DFT results

formula  case  method  remark  result
reaction IrCp(CO)2* → Ir(CO)2* + (Cp)* on Ir(111) precovered with 5.6 CO per nm²  surface cell area 1.61 nm²  rev-vdW-DF2  this method missed its lab check on clean surfaces' barriers  transition-state level on the energy profile, with the gas-phase reactant as zero -1.98 eV; ΔΔE_TS (covered − clean, each vs. gas phase) 1.17 eV
dissociation of adsorbed (CH3)3CNH2 into CH3C(CH2)(CH3)NH2* and H* on Ru(0001) bearing 1.3 2,4-dimethylpentadienyl per nm²  1.59 nm² cell, dmpd: 2,4-dimethylpentadienyl  r2SCAN+rVV10//rev-vdW-DF2  the same calculation in rev-vdW-DF2 missed its lab check on clean surfaces' barriers; any barrier to entering the layer is left out  transition-state level on the energy profile, with the gas-phase reactant as zero -0.77 eV
dissociation step *CH3OH → *CH3 + *OH on Br/Mo(321) with 6.3 Br atoms per nm² already on the surface  surface cell area 1.11 nm²  r2SCAN+rVV10//rev-vdW-DF2  the same calculation in rev-vdW-DF2 missed its lab check on clean surfaces' barriers; a structure isn't fully relaxed; the layer rearranges into a higher form than its reference, and a lower one may exist; a lower path, on which other bonds change too, may exist; any barrier to entering the layer is left out  transition-state level on the energy profile, with the gas-phase reactant as zero -0.06 eV
hydrogen transfer to the surface (Si2H6* → SiH3SiH2* + H*) on Si-terminated C54-TiSi2(111) with an initial F adatom density of 15.4 nm⁻²  surface cell area 1.36 nm²  RPBE//rev-vdW-DF2  the layer has a lower arrangement that the search missed; the surface itself rearranges; counts from the reactant's rearranged layer; the top may be too high, as its layer is in a higher form than the reactant's; may include a further rebuilding of the surface  transition-state level on the energy profile, with the gas-phase reactant as zero 2.44 eV
reaction Rh(CH2CHCH2)(CO)2* → Rh(CH2CHCH2)(CO)* + CO* on Si-terminated MnP-type RhSi(011) (axes b < a < c) precovered with 7.6 I per nm²  surface cell area 1.58 nm²  optB88-vdW//rev-vdW-DF2  the same calculation in rev-vdW-DF2 missed its lab check on clean surfaces' barriers  transition-state level on the energy profile, with the gas-phase reactant as zero 0.33 eV
the reaction Rh(hfac)(CO)2* → Rh(hfac)(CO)* + CO* on Rh(111) precovered with 4.5 C2H5 per nm²  1.57 nm² cell, hfac: hexafluoroacetylacetonate  RPBE//rev-vdW-DF2  -  transition-state level on the energy profile, with the gas-phase reactant as zero 1.11 eV; ΔΔE_TS (covered − clean, each vs. gas phase) 1.25 eV
reaction Al(C2H5)3* → Al(C2H5)2* + C2H5* on Al/Ni-terminated NiAl(110) precovered with 3.0 Me-amd per nm²  1.64 nm² cell, Me-amd: N,N'-dimethylacetamidinate  RPBE//rev-vdW-DF2  the barrier may be too high, as the path starts above the reactants' lowest state  transition-state level on the energy profile, with the gas-phase reactant as zero 5.02 eV